First-principles data

1. Ga8N7P (Cm, monoclinic), V_N (q = 0) defect (site 2 of 5), 32-atom cell: r2SCAN meta-GGA average outward relaxation of the first-neighbor shell around the defect -0.028 Å, maximum host-atom displacement 0.255 Å
2. Fe2Ge3 (P-4c2, tetragonal), V_Fe (q = 0) defect (site 3 of 3), 40-atom cell: r2SCAN meta-GGA average outward relaxation of the first-neighbor shell around the defect -0.064 Å, maximum host-atom displacement 0.117 Å